Simulation summary

monoclinic ZrO2 (P21/c), Sr on Zr's site next to Ta on Zr's site, charge 0, spin 1/2, about C1 symmetry, nucleus: Ta with 7 O at 1.86 to 2.26 Å, part of the defect, 3.92 Å from the atom with the most spin
functional: PBEsol on HSE06 geometries
remark: transition-metal guests' couplings missed their lab check; this charge is never the stable one; the PAW potential made test molecules' isotropic parts too large; the isotropic part lacks core polarization
isotropic ¹⁸¹Ta hyperfine coupling a: -0.73 MHz